{"compound": "gas-phase dissociative electron attachment e⁻ + SiMe2(NHtBu) → SiMe2⁻ + NHtBu", "method": "B2GP-PLYP-D3(BJ)//ωB97X-D3(BJ)", "remark": "not checked against measurements", "thermochemical threshold energy at 0 K [eV]": 2.82}
{"compound": "gas-phase dissociative ionization e⁻ + Al(iPr)Cl → Al(iPr) + Cl⁺ + 2 e⁻", "method": "ωB97M-V//ωB97X-D3(BJ)", "remark": "not checked against measurements", "thermochemical threshold energy at 0 K [eV]": 16.59}
{"compound": "gas-phase dissociative electron attachment e⁻ + NbF4(NHMe) → NbF3(NHMe)⁻ + F", "method": "ωB97M-V//ωB97X-D3(BJ)", "remark": "not checked against measurements", "thermochemical threshold energy at 0 K [eV]": 4.30}
{"compound": "gas-phase dissociative electron attachment e⁻ + SbHMe2 → SbMe2 + H⁻", "method": "PBE0-D3(BJ)//ωB97X-D3(BJ)", "remark": "not checked against measurements", "thermochemical threshold energy at 0 K [eV]": 2.13}
{"compound": "SnF(OH)2⁻ + OH channel of dissociative attachment to SnF(OH)3 in the gas phase", "method": "r²SCAN-D4//ωB97X-D3(BJ)", "remark": "not checked against measurements", "thermochemical threshold energy at 0 K [eV]": 0.34}
{"compound": "the gas-phase dissociative ionization e⁻ + Nb(NtBu)F2 → Nb(NtBu)F⁺ + F + 2 e⁻", "method": "ωB97M-V//ωB97X-D3(BJ)", "remark": "not checked against measurements", "thermochemical threshold energy at 0 K [eV]": 13.27}
{"compound": "Pt(CO)(NH3)⁻ + CO channel of dissociative attachment to Pt(CO)2(NH3) in the gas phase", "method": "ωB97M-V//ωB97X-D3(BJ)", "remark": "not checked against measurements", "thermochemical threshold energy at 0 K [eV]": 0.32}
{"compound": "gas-phase dissociative electron attachment e⁻ + Si(NMe2)(OEt) → Si(NMe2) + OEt⁻", "method": "CCSD(T)//ωB97X-D3(BJ)", "remark": "not checked against measurements", "thermochemical threshold energy at 0 K [eV]": 2.96}
{"compound": "GaCl⁻ + NH3 channel of dissociative attachment to GaCl(NH3) in the gas phase", "method": "B2GP-PLYP-D3(BJ)//ωB97X-D3(BJ)", "remark": "not checked against measurements", "thermochemical threshold energy at 0 K [eV]": 0.22}
{"compound": "the gas-phase dissociative ionization e⁻ + NbF2Cl3 → NbF2Cl2⁺ + Cl + 2 e⁻", "method": "B2GP-PLYP-D3(BJ)//ωB97X-D3(BJ)", "remark": "not checked against measurements", "thermochemical threshold energy at 0 K [eV]": 11.25}
{"compound": "neutral loss of NH2 on electron ionization of gaseous SnH(NH2)2 (products: SnH(NH2)⁺ + NH2 + 2 e⁻)", "method": "r²SCAN-D4//ωB97X-D3(BJ)", "remark": "not checked against measurements", "thermochemical threshold energy at 0 K [eV]": 10.01}
{"compound": "loss of H⁻ from GeH2(NH2)2 on gas-phase electron attachment to leave neutral GeH(NH2)2", "method": "CCSD(T)//ωB97X-D3(BJ)", "remark": "not checked against measurements", "thermochemical threshold energy at 0 K [eV]": 2.78}
{"compound": "loss of O⁻ from TaOCl on gas-phase electron attachment to leave neutral TaCl", "method": "r²SCAN-D4//ωB97X-D3(BJ)", "remark": "not checked against measurements; a ground state's spin is unsure; lacks the spin-orbit correction", "thermochemical threshold energy at 0 K [eV]": 7.16}
{"compound": "I⁻ formation via the gas-phase ion-pair process TeI + e → I⁻ + Te⁺ + e", "method": "CCSD(T)//ωB97X-D3(BJ)", "remark": "not checked against measurements", "thermochemical threshold energy at 0 K [eV]": 7.61}
{"compound": "gas-phase ion-pair formation e⁻ + MnCp(NH2) → MnCp⁺ + NH2⁻ + e⁻", "method": "B2GP-PLYP-D3(BJ)//ωB97X-D3(BJ)", "remark": "not checked against measurements", "thermochemical threshold energy at 0 K [eV]": 9.33}
{"compound": "I⁻ + CF2Br⁺ ion-pair channel of gas-phase CF2BrI under electron impact", "method": "PBE0-D3(BJ)//ωB97X-D3(BJ)", "remark": "not checked against measurements", "thermochemical threshold energy at 0 K [eV]": 7.43}